Calculated properties

Task: estimate the r²SCAN+rVV10 result for the band of the rock of CH2 bonded to C and Zn (one mode per cell) at the reacting site after the step ZnEt2 → ZnEt* + Et* on clean Mo(110) surface (1.1 nm² cell) (remark: the product may have lower forms).
Answer: contrib. of named motion to band 73 %

Task: estimate the ωB97X-D3(BJ) result for the gas-phase protolysis PtClI(CO)2 + HI → PtI2(CO)2 + HCl.
Answer: r(Pt–Cl) of the reacting bond in the first reactant 2.29 Å, MBO of the reacting Pt–Cl bond in reactant 1 0.79, Hirshfeld charge of Pt in the first reactant 0.28 e, internuclear distance of the reacting H–I bond in the second reactant 1.61 Å and H-I Mayer BO (reacting bond, reactant 2) 0.99

Q: What does HSE06 give for Tc on Ga's site in β-Ga2O3 (C2/m) (charge +1, spin 3/2, on the Ga site with 6 O at a mean 2.00 Å, about Cs symmetry, nucleus: Ga with 4 O at 1.82 to 1.86 Å, 3.38 Å from the atom with the most spin, mean of 2 alike, the lower in isotropic coupling's size of 2 such)?
A: The ⁶⁹Ga quadrupole coupling constant is -20.6 MHz, the quadrupole asymmetry parameter is 0.75, the ∫(ρ↑ − ρ↓) dV over the atom's Voronoi cell is 0.004 electrons, the N_s↑ − N_s↓ in the atom's PAW sphere is 0.002 electrons, the p-projected spin magnetization within the atom's PAW sphere is 0.003 electrons and the d-projected spin magnetization within the atom's PAW sphere is 0.002 electrons.

Q: What does LAK with a full core hole on r²SCAN geometries give for an O atom (neighbours Ga at 1.81 Å (which has 4 O), Zn at 1.84 Å (4 O), Zn at 1.95 Å (4 O)) in amorphous Ga-Zn-O with Ga:Zn = 2:1 (defect-free, quenched sample 5, 1 eV broadening, energy scale calibrated to ZnO's measured peak) (remark: not checked against measurements; a learned potential made the glass)?
A: The oxygen K-edge photoabsorption cross section at peak 1 of 3 is 1.11 Mb, the O K-edge XAS peak cross-section (peak 2 of 3) is 0.47 Mb and the O K-edge XANES intensity at the top of peak 3 of 3 (as a cross section) is 0.42 Mb.

Q: What does r2SCAN give for rutile GeO2 (P42/mnm) with Hf on 4.17% of the Ge sites (1.5×10²¹ cm⁻³) (periodic array of neutral dopants, at the undoped r2SCAN lattice, no spin-orbit coupling) (remark: not checked against measurements)?
A: The electron–dopant coupling strength (RMS matrix element × cell volume, Δk = 0.73 Å⁻¹, 1.54 eV from the CB edge) is 30 eV Å³.

Task: estimate the r2SCAN result for an In atom (bonded to 5 O; 3.49 Å from the defect) at interstitial H (charge -1; as H on metal; nearest metals Ga at 1.7 Å, In at 2.1 Å, Ga at 2.5 Å, Ga at 3.1 Å and Ga at 3.4 Å) in amorphous In-Ga-O with In:Ga = 1:2 (remark: such values missed their lab check, which had only other elements; a learned potential made the glass; usually not the lowest form at this charge).
Answer: ¹¹⁵In quadrupolar coupling constant C_Q -286 MHz and η (EFG) 0.73

Task: estimate the r²SCAN ΔSCF on r²SCAN+rVV10 geometries result for a Ti atom (bonded to 4 Cl, and to Ge of the surface) of intact adsorbed TiCl4 on unpassivated germanium (100) in the p(2×2) tilted-dimer structure (coverage 0.78 per nm²) (remark: not checked against measurements; less sure for a transition metal in a compound).
Answer: initial-state contribution to the Ti 2p3/2 core-level shift relative to Ti bonded to 4 Cl in gas-phase TiCl4 -0.95 eV

Q: What does r2SCAN give for a single Cl-for-O substitution in amorphous-phase InGaZnO4 (mean over sites) (remark: a learned potential made the glass; not checked against measurements; a lower hop is often missed; one hop doesn't show how mobile it is)?
A: The smallest single-hop migration energy barrier for Cl at charge +1 is 1.78 eV.

Q: What does HSE06 give for the aluminum–aluminum complex (Al_Y–Al_Y) in cubic Y2O3 (charge -1, spin 1/2, on the Y site with 6 O at a mean 2.28 Å and the Y site with 6 O at a mean 2.28 Å, about C1 symmetry, nucleus: Y with 6 O at 2.27 to 2.35 Å, 3.8 Å from the atom with the most spin) (remark: hardly checked against measurements for such a metal; the orbital term is left out, and may be large; the isotropic part lacks core polarization)?
A: The ⁸⁹Y Fermi contact coupling a_iso is -21.4 MHz and the ⁸⁹Y uniaxial hyperfine constant (A∥ − a_iso)/2 is -1.11 MHz.

Q: What does r2SCAN give for interstitially incorporated Mo in amorphous MgSiO3 (charge +2, mean over cells' lowest sites) (remark: this method missed its lab check; a learned potential made the glass)?
A: The NN distance around Mo is 2.08 Å.

Q: What does r²SCAN+rVV10 give for polar orthorhombic (Pca21) Hf0.5Zr0.5O2 with Sn on 6.25% of the cation sites ((001) film at +2% biaxial strain, one quasi-random Hf15Zr15Sn2O64 cell, uniform polarization reversal with oxygen crossing the cation planes, through Pbcm)?
A: The cell volume per cation at the saddle point is 33.28 Å³ and the calculated E_g (at the transition state) is 3.92 eV.

Task: estimate the PBEsol result for the band of the bend of OH bonded to Si (mixed with the Si-O stretch of OH bonded to Si; one mode per cell) at the reacting site before the step O-HfBr3* + H2S → O-HfBr2(SH)* + HBr (earlier: HfBr4 binds at O-H and loses Br as HBr) on α-cristobalite SiO2(101) with 4.9 single silanols per nm² (1.6 nm² cell) (remark: not checked against measurements; rough, from few k-points).
Answer: sum of the two in-plane components of the infrared intensity per cell 200 km/mol

Q: What does HSE06 + transition-state theory with r²SCAN prefactors give for H in an interstitial position in amorphous In-Ga-Sn-Zn oxide (In:Ga:Sn:Zn = 2:1:1:2) (mean over sites) (remark: a learned potential made the glass; not checked against measurements; only 9 of 18 sites gave a value; in r2SCAN it would probably ionise first at some sites; a larger cell would probably lower r2SCAN's barrier at most sites)?
A: The log10 k_hop(100 °C) in s⁻¹, minimum-E_a transfer of H from a metal cation to a lattice oxygen giving OH, charge state -1 is -1.1, the log10 k_hop(250 °C) in s⁻¹, minimum-E_a transfer of H from a metal cation to a lattice oxygen giving OH, charge state -1 is 3.0 and the log10 k_hop(400 °C) in s⁻¹, minimum-E_a transfer of H from a metal cation to a lattice oxygen giving OH, charge state -1 is 5.3.

Task: estimate the optB88-vdW//rev-vdW-DF2 result for the elementary step RhF6* → RhF5* + F* on CH3-covered Rh(111) with 6.0 preadsorbed CH3 per nm² (1.01 nm² cell) (remark: the same calculation in rev-vdW-DF2 missed its lab check on clean surfaces' barriers; the search may have missed a lower arrangement of the layer).
Answer: transition-state energy relative to the adsorbed reactant 0.61 eV and difference in gas-referenced transition-state energy between the covered and clean surfaces (covered − clean) -0.55 eV

Task: estimate the r²SCAN+rVV10 result for Mn-doped zinc-blende ZnO (8.33% of cations replaced) (stress-free, one quasi-random Zn44Mn4O48 cell) (remark: the same calculation in HSE06 missed its lab check; a structure has almost no gap, so the k-mesh may be too coarse).
Answer: calculated E_g (counting any defect levels) 0.01 eV

Task: estimate the PBEsol + harmonic transition-state theory on rescaled r²SCAN geometries and vibrations result for interstitial boron (B_i) diffusion in Nb4N3 (I4/mmm) (on the way B takes a site of N and pushes that atom out, in the fastest direction, within the (001) plane, under 1 bar each of B2H6 and H2, as if the solution stayed dilute and no compound formed) (remark: not checked against measurements; a lower path may have been missed; beyond the dilute limit, so only a formal value).
Answer: log10 P (permeability in atoms/m/s, T = 100 °C) -21.0, log10 P (permeability in atoms/m/s, T = 400 °C) 0.8 and log10 P (permeability in atoms/m/s, T = 800 °C) 11.0